According to r²SCAN, RhIr₂Cu in C2/m, No. 12 has a rhodium 4d occupation number per atom of 8.2, a DOS-weighted average of E − E_F over occupied Rh 4d states of -3.01 eV, an iridium 5d occupation number per atom of 7.9, a DOS-weighted average of E − E_F over occupied Ir 5d states of -3.58 eV, a copper 3d occupation number per atom of 9.7 and a DOS-weighted average of E − E_F over occupied Cu 3d states of -2.81 eV.

According to HSE06, Tl₂CuICl₃ in Immm, No. 71 has a largest unsigned sphere-projected magnetic moment among copper sites of 0.56 Bohr magnetons.